Computed values

At the r²SCAN + Boltzmann transport with a constant relaxation time level, BaZn2 in C2/c (structure relaxed with r2SCAN, axes chosen so that a > b > c) (remark: this method missed its lab check on Hall coefficients for a constant mean free path; in the main functional it relaxed into a higher symmetry; the mean Hall coefficient's sign depends on the scattering that is assumed) shows an ordinary Hall coefficient R0 in the weak-field limit at 295 K, averaged over directions (negative for electron-like carriers) of 1.07 ×10⁻¹⁰ m³/C.
At the r²SCAN + SOC + Boltzmann transport with a constant relaxation time level, YAl2Ge2 in P-3m1 (r2SCAN-relaxed structure) (remark: the same calculation in r2SCAN missed its lab check on Hall coefficients for a constant mean free path; so anisotropic that a polycrystal's value can lie far from the mean) shows a 295 K ordinary Hall coeff. (low field, B along a, − for electrons, + for holes) of -3.86 ×10⁻¹⁰ m³/C, an ordinary weak-field Hall coefficient at 295 K with the field along the c axis (negative for electron-like carriers) of -1.53 ×10⁻¹⁰ m³/C and an ordinary Hall coefficient R0 in the weak-field limit at 295 K, averaged over directions (negative for electron-like carriers) of -3.08 ×10⁻¹⁰ m³/C.
At the HSE06 + Boltzmann transport with a constant relaxation time level, B2 ZrOs (r2SCAN-relaxed structure) (remark: the same calculation in r2SCAN missed its lab check on Hall coefficients for a constant mean free path) shows an ordinary Hall effect (OHE) coefficient at 295 K (weak field, negative for electrons) of 6.39 ×10⁻¹⁰ m³/C.
According to r²SCAN + Boltzmann transport with a constant mean free path, LuPd2Si2 in I4/mmm (r2SCAN-relaxed structure) (remark: this method missed its lab check; the bands' parts of the mean Hall coefficient nearly cancel, so unequal scattering could change even its sign) has a 295 K ordinary Hall coeff. (low field, B along a, − for electrons, + for holes) of 1.42 ×10⁻¹⁰ m³/C, an ordinary weak-field Hall coefficient at 295 K with the field along the c axis (negative for electron-like carriers) of -1.04 ×10⁻¹⁰ m³/C and an ordinary Hall coefficient R0 in the weak-field limit at 295 K, averaged over directions (negative for electron-like carriers) of 0.597 ×10⁻¹⁰ m³/C.
At the r²SCAN + SOC + Boltzmann transport with a constant mean free path level, W3NiB3 in Cmcm (r²SCAN geometry, a < b < c setting) (remark: the same calculation in r2SCAN missed its lab check) shows a 295 K ordinary Hall coeff. (low field, B along a, − for electrons, + for holes) of -3.98 ×10⁻¹⁰ m³/C, an ordinary low-field Hall coefficient RH for B ∥ b at 295 K (negative for electrons) of -0.216 ×10⁻¹⁰ m³/C, an ordinary weak-field Hall coefficient at 295 K with the field along the c axis (negative for electron-like carriers) of -3.43 ×10⁻¹⁰ m³/C and an ordinary Hall coefficient R0 in the weak-field limit at 295 K, averaged over directions (negative for electron-like carriers) of -2.54 ×10⁻¹⁰ m³/C.
At the r²SCAN + Boltzmann transport with a constant relaxation time level, Hf5ZnSb3 in P63/mcm (r2SCAN structure) (remark: this method missed its lab check on Hall coefficients for a constant mean free path) shows a 295 K ordinary Hall coeff. (low field, B along a, − for electrons, + for holes) of 5.31 ×10⁻¹⁰ m³/C, an ordinary weak-field Hall coefficient at 295 K with the field along the c axis (negative for electron-like carriers) of -15.7 ×10⁻¹⁰ m³/C and an ordinary Hall coefficient R0 in the weak-field limit at 295 K, averaged over directions (negative for electron-like carriers) of -1.69 ×10⁻¹⁰ m³/C.
According to LAK + Boltzmann transport with a constant relaxation time, Ta2Be in I4/mcm (r2SCAN-relaxed structure) (remark: the same calculation in r2SCAN missed its lab check on Hall coefficients for a constant mean free path) has a 295 K ordinary Hall coeff. (low field, B along a, − for electrons, + for holes) of 0.874 ×10⁻¹⁰ m³/C, an ordinary weak-field Hall coefficient at 295 K with the field along the c axis (negative for electron-like carriers) of 6.41 ×10⁻¹⁰ m³/C and an ordinary Hall coefficient R0 in the weak-field limit at 295 K, averaged over directions (negative for electron-like carriers) of 2.72 ×10⁻¹⁰ m³/C.
According to HSE06 + Boltzmann transport with a constant relaxation time, Rh2Sb in Pnma (r2SCAN structure, axes b < a < c) (remark: the same calculation in r2SCAN missed its lab check on Hall coefficients for a constant mean free path) has a 295 K ordinary Hall coeff. (low field, B along a, − for electrons, + for holes) of -0.492 ×10⁻¹⁰ m³/C, an ordinary low-field Hall coefficient RH for B ∥ b at 295 K (negative for electrons) of 9.22 ×10⁻¹⁰ m³/C, an ordinary weak-field Hall coefficient at 295 K with the field along the c axis (negative for electron-like carriers) of 3.42 ×10⁻¹⁰ m³/C and an ordinary Hall coefficient R0 in the weak-field limit at 295 K, averaged over directions (negative for electron-like carriers) of 4.05 ×10⁻¹⁰ m³/C.
At the HSE06 + Boltzmann transport with a constant mean free path level, SrNi5P3 in Cmcm (r2SCAN structure, axes a < c < b) (remark: the same calculation in r2SCAN missed its lab check; a component's sign depends on the scattering that is assumed) shows a 295 K ordinary Hall coeff. (low field, B along a, − for electrons, + for holes) of 1.85 ×10⁻¹⁰ m³/C, an ordinary low-field Hall coefficient RH for B ∥ b at 295 K (negative for electrons) of -0.293 ×10⁻¹⁰ m³/C, an ordinary weak-field Hall coefficient at 295 K with the field along the c axis (negative for electron-like carriers) of 2.81 ×10⁻¹⁰ m³/C and an ordinary Hall coefficient R0 in the weak-field limit at 295 K, averaged over directions (negative for electron-like carriers) of 1.45 ×10⁻¹⁰ m³/C.
At the PBEsol + Boltzmann transport with a constant mean free path level, ScAu4 in I4/m (r2SCAN-relaxed structure) (remark: the same calculation in r2SCAN missed its lab check; a component's sign depends on the scattering that is assumed) shows a 295 K ordinary Hall coeff. (low field, B along a, − for electrons, + for holes) of 3.90 ×10⁻¹⁰ m³/C, an ordinary weak-field Hall coefficient at 295 K with the field along the c axis (negative for electron-like carriers) of 0.924 ×10⁻¹⁰ m³/C and an ordinary Hall coefficient R0 in the weak-field limit at 295 K, averaged over directions (negative for electron-like carriers) of 2.91 ×10⁻¹⁰ m³/C.
According to PBEsol + Boltzmann transport with a constant relaxation time, Ca3Au4 in R-3 (r2SCAN-relaxed structure) (remark: the same calculation in r2SCAN missed its lab check on Hall coefficients for a constant mean free path) has a 295 K ordinary Hall coeff. (low field, B along a, − for electrons, + for holes) of -2.80 ×10⁻¹⁰ m³/C, an ordinary weak-field Hall coefficient at 295 K with the field along the c axis (negative for electron-like carriers) of -5.63 ×10⁻¹⁰ m³/C and an ordinary Hall coefficient R0 in the weak-field limit at 295 K, averaged over directions (negative for electron-like carriers) of -3.74 ×10⁻¹⁰ m³/C.
According to PBEsol + Boltzmann transport with a constant mean free path, YPd2Ga in Pnma (structure relaxed with r2SCAN, axes chosen so that a > b > c) (remark: the same calculation in r2SCAN missed its lab check) has a 295 K ordinary Hall coeff. (low field, B along a, − for electrons, + for holes) of 1.75 ×10⁻¹⁰ m³/C, an ordinary low-field Hall coefficient RH for B ∥ b at 295 K (negative for electrons) of 3.03 ×10⁻¹⁰ m³/C, an ordinary weak-field Hall coefficient at 295 K with the field along the c axis (negative for electron-like carriers) of 3.22 ×10⁻¹⁰ m³/C and an ordinary Hall coefficient R0 in the weak-field limit at 295 K, averaged over directions (negative for electron-like carriers) of 2.67 ×10⁻¹⁰ m³/C.
At the r²SCAN + Boltzmann transport with a constant mean free path level, Rh5Ge3 in Pbam (r²SCAN geometry, c < a < b setting) (remark: this method missed its lab check; a component's sign depends on the scattering that is assumed; the bands' parts of the mean Hall coefficient nearly cancel, so unequal scattering could change even its sign) shows a 295 K ordinary Hall coeff. (low field, B along a, − for electrons, + for holes) of 0.851 ×10⁻¹⁰ m³/C, an ordinary low-field Hall coefficient RH for B ∥ b at 295 K (negative for electrons) of 2.27 ×10⁻¹⁰ m³/C, an ordinary weak-field Hall coefficient at 295 K with the field along the c axis (negative for electron-like carriers) of 0.115 ×10⁻¹⁰ m³/C and an ordinary Hall coefficient R0 in the weak-field limit at 295 K, averaged over directions (negative for electron-like carriers) of 1.08 ×10⁻¹⁰ m³/C.
At the LAK + Boltzmann transport with a constant relaxation time level, ZrIrSi in Pnma (structure optimized with r2SCAN, axes chosen so that c > a > b) (remark: the same calculation in r2SCAN missed its lab check on Hall coefficients for a constant mean free path; the mean Hall coefficient's sign depends on the scattering that is assumed) shows a 295 K ordinary Hall coeff. (low field, B along a, − for electrons, + for holes) of -0.698 ×10⁻¹⁰ m³/C, an ordinary low-field Hall coefficient RH for B ∥ b at 295 K (negative for electrons) of 1.12 ×10⁻¹⁰ m³/C, an ordinary weak-field Hall coefficient at 295 K with the field along the c axis (negative for electron-like carriers) of -2.11 ×10⁻¹⁰ m³/C and an ordinary Hall coefficient R0 in the weak-field limit at 295 K, averaged over directions (negative for electron-like carriers) of -0.563 ×10⁻¹⁰ m³/C.
At the PBEsol + Boltzmann transport with a constant relaxation time level, Sc3RuC4 in C2/m (r2SCAN structure, axes b < c < a) (remark: the same calculation in r2SCAN missed its lab check on Hall coefficients for a constant mean free path; the mean Hall coefficient's sign depends on the scattering that is assumed; so anisotropic that a polycrystal's value can lie far from the mean) shows an ordinary Hall coefficient R0 in the weak-field limit at 295 K, averaged over directions (negative for electron-like carriers) of 3.21 ×10⁻¹⁰ m³/C.
At the PBEsol + Boltzmann transport with a constant mean free path level, Ba2N (dibarium nitride) in R-3m (r2SCAN-relaxed structure) (remark: the same calculation in r2SCAN missed its lab check; without dispersion, so weakly bound layers or chains may lie too far apart; so anisotropic that a polycrystal's value can lie far from the mean) shows a 295 K ordinary Hall coeff. (low field, B along a, − for electrons, + for holes) of -10.5 ×10⁻¹⁰ m³/C, an ordinary weak-field Hall coefficient at 295 K with the field along the c axis (negative for electron-like carriers) of -0.516 ×10⁻¹⁰ m³/C and an ordinary Hall coefficient R0 in the weak-field limit at 295 K, averaged over directions (negative for electron-like carriers) of -7.16 ×10⁻¹⁰ m³/C.
According to r²SCAN + Boltzmann transport with a constant mean free path, YCuSb2 in P4/nmm (r2SCAN-relaxed structure) (remark: this method missed its lab check; the mean Hall coefficient's sign depends on the scattering that is assumed; the bands' parts of the mean Hall coefficient nearly cancel, so unequal scattering could change even its sign; so anisotropic that a polycrystal's value can lie far from the mean) has a 295 K ordinary Hall coeff. (low field, B along a, − for electrons, + for holes) of 1.69 ×10⁻¹⁰ m³/C, an ordinary weak-field Hall coefficient at 295 K with the field along the c axis (negative for electron-like carriers) of 3.70 ×10⁻¹⁰ m³/C and an ordinary Hall coefficient R0 in the weak-field limit at 295 K, averaged over directions (negative for electron-like carriers) of 2.36 ×10⁻¹⁰ m³/C.
According to LAK + Boltzmann transport with a constant mean free path, Ti2Pd3 in Cmcm (structure relaxed with r2SCAN, axes chosen so that a > b > c) (remark: the same calculation in r2SCAN missed its lab check; the mean Hall coefficient's sign depends on the scattering that is assumed) has a 295 K ordinary Hall coeff. (low field, B along a, − for electrons, + for holes) of 0.286 ×10⁻¹⁰ m³/C, an ordinary low-field Hall coefficient RH for B ∥ b at 295 K (negative for electrons) of 2.39 ×10⁻¹⁰ m³/C, an ordinary weak-field Hall coefficient at 295 K with the field along the c axis (negative for electron-like carriers) of 0.528 ×10⁻¹⁰ m³/C and an ordinary Hall coefficient R0 in the weak-field limit at 295 K, averaged over directions (negative for electron-like carriers) of 1.07 ×10⁻¹⁰ m³/C.
According to PBEsol + Boltzmann transport with a constant relaxation time, alpha-molybdenum digermanide (structure optimized with r2SCAN, axes chosen so that c > a > b) (remark: the same calculation in r2SCAN missed its lab check on Hall coefficients for a constant mean free path; a component's sign depends on the scattering that is assumed) has a 295 K ordinary Hall coeff. (low field, B along a, − for electrons, + for holes) of -2.73 ×10⁻¹⁰ m³/C, an ordinary low-field Hall coefficient RH for B ∥ b at 295 K (negative for electrons) of -62.8 ×10⁻¹⁰ m³/C, an ordinary weak-field Hall coefficient at 295 K with the field along the c axis (negative for electron-like carriers) of -38.4 ×10⁻¹⁰ m³/C and an ordinary Hall coefficient R0 in the weak-field limit at 295 K, averaged over directions (negative for electron-like carriers) of -34.7 ×10⁻¹⁰ m³/C.
At the HSE06 + Boltzmann transport with a constant relaxation time level, LuNiSn in Pnma (structure optimized with r2SCAN, axes chosen so that c > a > b) (remark: the same calculation in r2SCAN missed its lab check on Hall coefficients for a constant mean free path) shows a 295 K ordinary Hall coeff. (low field, B along a, − for electrons, + for holes) of 6.98 ×10⁻¹⁰ m³/C, an ordinary low-field Hall coefficient RH for B ∥ b at 295 K (negative for electrons) of -0.072 ×10⁻¹⁰ m³/C, an ordinary weak-field Hall coefficient at 295 K with the field along the c axis (negative for electron-like carriers) of 2.63 ×10⁻¹⁰ m³/C and an ordinary Hall coefficient R0 in the weak-field limit at 295 K, averaged over directions (negative for electron-like carriers) of 3.18 ×10⁻¹⁰ m³/C.
According to r²SCAN + SOC + Boltzmann transport with a constant mean free path, Zr5GeSb3 in P6_3/mcm (r2SCAN-relaxed structure) (remark: the same calculation in r2SCAN missed its lab check) has a 295 K ordinary Hall coeff. (low field, B along a, − for electrons, + for holes) of -17.9 ×10⁻¹⁰ m³/C, an ordinary weak-field Hall coefficient at 295 K with the field along the c axis (negative for electron-like carriers) of -2.23 ×10⁻¹⁰ m³/C and an ordinary Hall coefficient R0 in the weak-field limit at 295 K, averaged over directions (negative for electron-like carriers) of -12.7 ×10⁻¹⁰ m³/C.
According to r²SCAN + SOC + Boltzmann transport with a constant relaxation time, ZrMoGe in Pnma (structure optimized with r2SCAN, axes chosen so that c > a > b) (remark: the same calculation in r2SCAN missed its lab check on Hall coefficients for a constant mean free path; a component's sign depends on the scattering that is assumed) has a 295 K ordinary Hall coeff. (low field, B along a, − for electrons, + for holes) of -0.028 ×10⁻¹⁰ m³/C, an ordinary low-field Hall coefficient RH for B ∥ b at 295 K (negative for electrons) of -6.32 ×10⁻¹⁰ m³/C, an ordinary weak-field Hall coefficient at 295 K with the field along the c axis (negative for electron-like carriers) of 0.742 ×10⁻¹⁰ m³/C and an ordinary Hall coefficient R0 in the weak-field limit at 295 K, averaged over directions (negative for electron-like carriers) of -1.87 ×10⁻¹⁰ m³/C.
According to LAK + Boltzmann transport with a constant relaxation time, cubic Laves phase Al2La (r2SCAN-relaxed structure) (remark: the same calculation in r2SCAN missed its lab check on Hall coefficients for a constant mean free path) has an ordinary Hall effect (OHE) coefficient at 295 K (weak field, negative for electrons) of 4.18 ×10⁻¹⁰ m³/C.
According to r²SCAN + Boltzmann transport with a constant relaxation time, Pt3Tl2 in P6_3/mmc (r2SCAN-relaxed structure) (remark: this method missed its lab check on Hall coefficients for a constant mean free path; the mean Hall coefficient's sign depends on the scattering that is assumed) has a 295 K ordinary Hall coeff. (low field, B along a, − for electrons, + for holes) of -14.2 ×10⁻¹⁰ m³/C, an ordinary weak-field Hall coefficient at 295 K with the field along the c axis (negative for electron-like carriers) of 66.4 ×10⁻¹⁰ m³/C and an ordinary Hall coefficient R0 in the weak-field limit at 295 K, averaged over directions (negative for electron-like carriers) of 12.6 ×10⁻¹⁰ m³/C.
At the HSE06 + Boltzmann transport with a constant mean free path level, Zr9Ni11 in I4/m (r2SCAN-relaxed structure) (remark: the same calculation in r2SCAN missed its lab check) shows a 295 K ordinary Hall coeff. (low field, B along a, − for electrons, + for holes) of 8.02 ×10⁻¹⁰ m³/C, an ordinary weak-field Hall coefficient at 295 K with the field along the c axis (negative for electron-like carriers) of 7.39 ×10⁻¹⁰ m³/C and an ordinary Hall coefficient R0 in the weak-field limit at 295 K, averaged over directions (negative for electron-like carriers) of 7.81 ×10⁻¹⁰ m³/C.
According to HSE06 + Boltzmann transport with a constant mean free path, ullmannite-type PdSbS (r2SCAN-relaxed structure) (remark: the same calculation in r2SCAN missed its lab check; the mean Hall coefficient's sign depends on the scattering that is assumed) has an ordinary Hall effect (OHE) coefficient at 295 K (weak field, negative for electrons) of 10.0 ×10⁻¹⁰ m³/C.
According to r²SCAN + SOC + Boltzmann transport with a constant relaxation time, C15 Laves phase BaPd2 in Fd-3m (r2SCAN-relaxed structure) (remark: the same calculation in r2SCAN missed its lab check on Hall coefficients for a constant mean free path; the mean Hall coefficient's sign depends on the scattering that is assumed) has an ordinary Hall effect (OHE) coefficient at 295 K (weak field, negative for electrons) of 16.0 ×10⁻¹⁰ m³/C.
According to HSE06 + Boltzmann transport with a constant relaxation time, YCd3 in Fm-3m (r2SCAN-relaxed structure) (remark: the same calculation in r2SCAN missed its lab check on Hall coefficients for a constant mean free path) has an ordinary Hall effect (OHE) coefficient at 295 K (weak field, negative for electrons) of -3.94 ×10⁻¹⁰ m³/C.
According to LAK + Boltzmann transport with a constant mean free path, SrPd2As2 in I4/mmm (r2SCAN-relaxed structure) (remark: the same calculation in r2SCAN missed its lab check; a component's sign depends on the scattering that is assumed) has a 295 K ordinary Hall coeff. (low field, B along a, − for electrons, + for holes) of -0.194 ×10⁻¹⁰ m³/C, an ordinary weak-field Hall coefficient at 295 K with the field along the c axis (negative for electron-like carriers) of -0.530 ×10⁻¹⁰ m³/C and an ordinary Hall coefficient R0 in the weak-field limit at 295 K, averaged over directions (negative for electron-like carriers) of -0.306 ×10⁻¹⁰ m³/C.
At the HSE06 + Boltzmann transport with a constant relaxation time level, BaPdAs2 in Cmcm (r²SCAN geometry, c < a < b setting) (remark: the same calculation in r2SCAN missed its lab check on Hall coefficients for a constant mean free path; may not be converged; so anisotropic that a polycrystal's value can lie far from the mean) shows a 295 K ordinary Hall coeff. (low field, B along a, − for electrons, + for holes) of -5.39 ×10⁻¹⁰ m³/C, an ordinary low-field Hall coefficient RH for B ∥ b at 295 K (negative for electrons) of 1.23 ×10⁻¹⁰ m³/C, an ordinary weak-field Hall coefficient at 295 K with the field along the c axis (negative for electron-like carriers) of 8.66 ×10⁻¹⁰ m³/C and an ordinary Hall coefficient R0 in the weak-field limit at 295 K, averaged over directions (negative for electron-like carriers) of 1.50 ×10⁻¹⁰ m³/C.
At the r²SCAN + Boltzmann transport with a constant mean free path level, ScRhGe in Pnma (r2SCAN structure, axes b < a < c) (remark: this method missed its lab check; the mean Hall coefficient's sign depends on the scattering that is assumed; the bands' parts of the mean Hall coefficient nearly cancel, so unequal scattering could change even its sign) shows a 295 K ordinary Hall coeff. (low field, B along a, − for electrons, + for holes) of 4.09 ×10⁻¹⁰ m³/C, an ordinary low-field Hall coefficient RH for B ∥ b at 295 K (negative for electrons) of 2.40 ×10⁻¹⁰ m³/C, an ordinary weak-field Hall coefficient at 295 K with the field along the c axis (negative for electron-like carriers) of -6.82 ×10⁻¹⁰ m³/C and an ordinary Hall coefficient R0 in the weak-field limit at 295 K, averaged over directions (negative for electron-like carriers) of -0.110 ×10⁻¹⁰ m³/C.
According to r²SCAN + SOC + Boltzmann transport with a constant relaxation time, HfAs2 (hafnium diarsenide) in Pnma (structure optimized with r2SCAN, axes chosen so that c > a > b) (remark: the same calculation in r2SCAN missed its lab check on Hall coefficients for a constant mean free path; a component's sign depends on the scattering that is assumed; so anisotropic that a polycrystal's value can lie far from the mean) has a 295 K ordinary Hall coeff. (low field, B along a, − for electrons, + for holes) of 97.1 ×10⁻¹⁰ m³/C, an ordinary low-field Hall coefficient RH for B ∥ b at 295 K (negative for electrons) of 2.15 ×10⁻¹⁰ m³/C, an ordinary weak-field Hall coefficient at 295 K with the field along the c axis (negative for electron-like carriers) of 40.8 ×10⁻¹⁰ m³/C and an ordinary Hall coefficient R0 in the weak-field limit at 295 K, averaged over directions (negative for electron-like carriers) of 46.7 ×10⁻¹⁰ m³/C.